At the PBEsol (partly with r2SCAN force constants) + T-matrix and Boltzmann transport level, interstitial Cu in zinc-blende GaP in F-43m (charge +1, no free-carrier scattering, 1e20 defects/cm³) (remark: the same calculation in r2SCAN missed its lab check on dopants that give free carriers; the defect's scattering is probably a little low; may not be converged in the phonon mesh) shows a phonon thermal conductivity at 300 K including only the defect's force-constant perturbation and not its mass of 57.6 W/(m·K).
At the r2SCAN + T-matrix and Boltzmann transport level, a Ta substitutional on Si in 4H-silicon carbide (4H polytype, quasicubic silicon site, +1 charge state, defect density 1 × 10²⁰ cm⁻³, without phonon-electron scattering, orientational average) (remark: this method missed its lab check on dopants that give free carriers) shows a lattice thermal conductivity κ_L at 300 K in the mass-only approximation for defect scattering of 143 W/(m·K).
At the r2SCAN + T-matrix and Boltzmann transport level, Si on N's site in BN in F-43m (charge -1, no free-carrier scattering, 1e20 defects/cm³) (remark: this method missed its lab check on dopants that give free carriers; the defect's scattering is probably a little low) shows a lattice thermal conductivity κ_L at 300 K including only the force-constant perturbation of the defect of 577 W/(m·K).
According to PBEsol (partly with r2SCAN force constants) + T-matrix and Boltzmann transport, a Ni substitutional on Mg in magnesium oxide (net charge +2 per defect, number density 1 x 10^20/cm^3, scattering by free charge carriers excluded) (remark: the same calculation in r2SCAN missed its lab check on dopants that give free carriers; the defect's scattering is probably a little low) has a lattice thermal conductivity κ_L at 300 K including only the force-constant perturbation of the defect of 45.6 W/(m·K).
According to PBEsol (partly with r2SCAN force constants) + T-matrix and Boltzmann transport, a P substitutional on As in cubic boron arsenide in No. 216 (neutral, defect concentration 1 × 10²⁰ cm⁻³) (remark: the same calculation in r2SCAN missed its lab check) has a lattice thermal conductivity κ_L at 300 K in the mass-only approximation for defect scattering of 260 W/(m·K) and a lattice thermal conductivity κ_L at 300 K including only the force-constant perturbation of the defect of 882 W/(m·K).
According to r2SCAN + T-matrix and Boltzmann transport, a Te substitutional on As in indium arsenide (net charge +1 per defect, number density 1 x 10^20/cm^3, scattering by free charge carriers excluded) (remark: this method missed its lab check on dopants that give free carriers; the defect's scattering is probably a little low; the host's gap nearly or wholly closes in this functional) has a lattice thermal conductivity κ_L at 300 K including only the force-constant perturbation of the defect of 19.5 W/(m·K).
According to r2SCAN + T-matrix and Boltzmann transport, P on Hf's site in monoclinic HfO2 in P21/c (charge +1, P relaxed off the site, no free-carrier scattering, 1e20 defects/cm³, averaged over directions) (remark: this method missed its lab check on dopants that give free carriers; the defect's scattering is probably a little low; the host's anharmonic force constants fit less well than usual) has a κ_lat at 300 K with boundary scattering (L = 20 nm) of 4.16 W/(m·K), a κ_lat at 300 K with boundary scattering (L = 100 nm) of 5.77 W/(m·K) and a κ_lat at 300 K with boundary scattering (L = 1000 nm) of 7.72 W/(m·K).
According to r2SCAN + T-matrix and Boltzmann transport, a C substitutional on N in beta-silicon nitride (N 2c site on the threefold axis, -1 charge state, free-carrier scattering neglected, defect concentration 1 × 10²⁰ cm⁻³) (remark: this method missed its lab check on dopants that give free carriers; the defect's scattering is probably a little low; the change in the bonds probably reaches beyond the atoms calculated; this method makes the pure crystal's conductivity far too high) has an in-plane (⊥ c) lattice thermal conductivity at 300 K of 128 W/(m·K) and a κ_ph(300 K) along c of 286 W/(m·K).
At the PBEsol (partly with r2SCAN force constants) + T-matrix and Boltzmann transport level, interstitial C in α-Al2O3 in R-3c (charge +4, no free-carrier scattering, 1e20 defects/cm³, averaged over directions) (remark: the same calculation in r2SCAN missed its lab check on dopants that give free carriers; the defect's scattering is probably a little low) shows a phonon thermal conductivity at 300 K including only the defect's force-constant perturbation and not its mass of 27.5 W/(m·K).
At the HSE06 (partly with r2SCAN force constants) + T-matrix and Boltzmann transport level, a Mo substitutional in carbon in No. 227 (charge state +1, 1 unpaired electron, free-carrier scattering neglected, defect concentration 1 × 10²⁰ cm⁻³) (remark: the same calculation in r2SCAN missed its lab check on dopants that give free carriers; leaves out scattering by the defect's spin or reorientation; rough, as its electronic state depends on the k-points) shows a lattice thermal conductivity κ_L at 300 K in the mass-only approximation for defect scattering of 599 W/(m·K) and a lattice thermal conductivity κ_L at 300 K including only the force-constant perturbation of the defect of 427 W/(m·K).
According to PBEsol (partly with r2SCAN force constants) + T-matrix and Boltzmann transport, a Ta substitutional on Zn in indium gallium zinc oxide in No. 160 (ordered cell, q = +3, no phonon-electron scattering, n_def = 1e20 cm⁻³, isotropic average) (remark: the same calculation in r2SCAN missed its lab check on dopants that give free carriers; the defect's scattering is probably a little low; the real, disordered material conducts heat much less well) has a lattice thermal conductivity κ_L at 300 K including only the force-constant perturbation of the defect of 17.4 W/(m·K).
According to HSE06 (partly with r2SCAN force constants) + T-matrix and Boltzmann transport, a Ni substitutional on Al in aluminum nitride (neutral defect with 3 unpaired electrons, directionally averaged) (remark: the same calculation in r2SCAN missed its lab check; leaves out scattering by the defect's spin or reorientation) has a lattice thermal conductivity at 300 K for a defect concentration of 1 × 10¹⁷ cm⁻³ of 340 W/(m·K), a lattice thermal conductivity at 300 K for a defect concentration of 1 × 10¹⁸ cm⁻³ of 335 W/(m·K), a k_L (300 K, defect conc. 1e19 cm⁻³) of 299 W/(m·K), a κ_L at 300 K with 1 × 10²⁰ defects/cm³ of 188 W/(m·K) and a phononic thermal conductivity at 300 K with 1 × 10²¹ defects per cubic centimetre of 77.3 W/(m·K).
According to r2SCAN + T-matrix and Boltzmann transport, B on Si's site in zinc-blende GeSi in F-43m (ordered model, charge -1, no free-carrier scattering) (remark: this method missed its lab check on dopants that give free carriers; the real, disordered material conducts heat much less well) has a lattice thermal conductivity at 300 K for a defect concentration of 1 × 10¹⁷ cm⁻³ of 128 W/(m·K), a lattice thermal conductivity at 300 K for a defect concentration of 1 × 10¹⁸ cm⁻³ of 127 W/(m·K), a k_L (300 K, defect conc. 1e19 cm⁻³) of 124 W/(m·K), a κ_L at 300 K with 1 × 10²⁰ defects/cm³ of 102 W/(m·K) and a phononic thermal conductivity at 300 K with 1 × 10²¹ defects per cubic centimetre of 57.6 W/(m·K).
According to PBEsol (partly with r2SCAN force constants) + T-matrix and Boltzmann transport, a vacancy on Ga's site in gallium nitride (net charge -3 per defect, number density 1 x 10^20/cm^3, scattering by free charge carriers excluded) (remark: the same calculation in r2SCAN missed its lab check on dopants that give free carriers; the defect's scattering is probably a little low; a lower structure may have been missed; this charge state may not be the stable one) has an in-plane (⊥ c) lattice thermal conductivity at 300 K of 85.3 W/(m·K) and a κ_ph(300 K) along c of 81.9 W/(m·K).
At the r2SCAN + T-matrix and Boltzmann transport level, an O substitutional on P in zincblende boron phosphide (net charge +1 per defect, number density 1 x 10^20/cm^3, scattering by free charge carriers excluded) (remark: this method missed its lab check on dopants that give free carriers) shows a κ_lat at 300 K with boundary scattering (L = 20 nm) of 26.6 W/(m·K), a κ_lat at 300 K with boundary scattering (L = 100 nm) of 60.3 W/(m·K) and a κ_lat at 300 K with boundary scattering (L = 1000 nm) of 117 W/(m·K).
According to HSE06 (partly with r2SCAN force constants) + T-matrix and Boltzmann transport, a P substitutional on O in β-gallium(III) oxide in No. 12 (P off-center from the threefold O site adjoining two tetrahedrally coordinated Ga, charge state -1, at 1×10²⁰ defects cm⁻³, direction-averaged, excluding scattering by free carriers) (remark: the same calculation in r2SCAN missed its lab check on dopants that give free carriers) has a lattice thermal conductivity κ_L at 300 K in the mass-only approximation for defect scattering of 16.1 W/(m·K).
According to HSE06 (partly with r2SCAN force constants) + T-matrix and Boltzmann transport, a C substitutional on Ga in gallium arsenide (net charge -1 per defect, number density 1 x 10^20/cm^3, scattering by free charge carriers excluded) (remark: the same calculation in r2SCAN missed its lab check on dopants that give free carriers; the defect's scattering is probably a little low; from a small supercell, whose images affect the defect strongly; the force constants are rough) has a κ_lat at 300 K with boundary scattering (L = 20 nm) of 5.55 W/(m·K), a κ_lat at 300 K with boundary scattering (L = 100 nm) of 10.0 W/(m·K) and a κ_lat at 300 K with boundary scattering (L = 1000 nm) of 15.8 W/(m·K).
According to r2SCAN + T-matrix and Boltzmann transport, Sb on Ge's site in rutile GeO2 in P42/mnm (charge +1, no free-carrier scattering, 1e20 defects/cm³, averaged over directions) (remark: this method missed its lab check on dopants that give free carriers; the defect's scattering is probably a little low) has a κ_lat at 300 K with boundary scattering (L = 20 nm) of 14.4 W/(m·K), a κ_lat at 300 K with boundary scattering (L = 100 nm) of 25.7 W/(m·K) and a κ_lat at 300 K with boundary scattering (L = 1000 nm) of 39.3 W/(m·K).
At the HSE06 (partly with r2SCAN force constants) + T-matrix and Boltzmann transport level, Fe on Al's site in zinc-blende AlAs in F-43m (charge -1, 4 unpaired electrons, no free-carrier scattering, 1e20 defects/cm³) (remark: the same calculation in r2SCAN missed its lab check on dopants that give free carriers; the defect's scattering is probably a little low; leaves out scattering by the defect's spin or reorientation) shows a κ_lat at 300 K with boundary scattering (L = 20 nm) of 7.43 W/(m·K), a κ_lat at 300 K with boundary scattering (L = 100 nm) of 16.3 W/(m·K) and a κ_lat at 300 K with boundary scattering (L = 1000 nm) of 31.3 W/(m·K).
According to r2SCAN + T-matrix and Boltzmann transport, Se on Si's site in diamond cubic Si in Fd-3m (charge +1, 1 unpaired electron, no free-carrier scattering, 1e20 defects/cm³) (remark: this method missed its lab check on dopants that give free carriers; leaves out scattering by the defect's spin or reorientation) has a κ_lat at 300 K with boundary scattering (L = 20 nm) of 12.7 W/(m·K), a κ_lat at 300 K with boundary scattering (L = 100 nm) of 22.4 W/(m·K) and a κ_lat at 300 K with boundary scattering (L = 1000 nm) of 34.3 W/(m·K).
According to PBEsol (partly with r2SCAN force constants) + T-matrix and Boltzmann transport, a Hf substitutional in germanium (charge state 0, optimized geometry with off-center Hf, similar to an interstitial-vacancy complex) (remark: the same calculation in r2SCAN missed its lab check; rough, as it's largely extrapolated to long waves; rough, as its electronic state depends on the k-points; the host's gap nearly or wholly closes in this functional; rough, as an atom is too loosely held to be harmonic; sensitive to a small gap between the defect's levels) has a phononic thermal conductivity at 300 K with 1 × 10²¹ defects per cubic centimetre of 2.24 W/(m·K).
At the r2SCAN + T-matrix and Boltzmann transport level, Al on In's site in wurtzite InN in P63mc (neutral, 1e20 defects/cm³, averaged over directions) (remark: this method missed its lab check) shows a lattice thermal conductivity κ_L at 300 K in the mass-only approximation for defect scattering of 71.3 W/(m·K) and a lattice thermal conductivity κ_L at 300 K including only the force-constant perturbation of the defect of 83.6 W/(m·K).
At the PBEsol (partly with r2SCAN force constants) + T-matrix and Boltzmann transport level, a K substitutional on In in cubic indium(III) oxide (In site with S₆ symmetry, charge state -2, free-carrier scattering neglected, defect concentration 1 × 10²⁰ cm⁻³) (remark: the same calculation in r2SCAN missed its lab check on dopants that give free carriers; rough, as an atom is too loosely held to be harmonic) shows a lattice thermal conductivity κ_L at 300 K in the mass-only approximation for defect scattering of 12.3 W/(m·K).
According to HSE06 (partly with r2SCAN force constants) + T-matrix and Boltzmann transport, an O substitutional on P in B3 aluminum phosphide (q = +1, O relaxed off-site, no electron–phonon scattering, defect density 1e20 cm⁻³) (remark: the same calculation in r2SCAN missed its lab check on dopants that give free carriers; the defect's scattering is probably a little low) has a κ_lat at 300 K with boundary scattering (L = 20 nm) of 10.3 W/(m·K), a κ_lat at 300 K with boundary scattering (L = 100 nm) of 19.9 W/(m·K) and a κ_lat at 300 K with boundary scattering (L = 1000 nm) of 33.6 W/(m·K).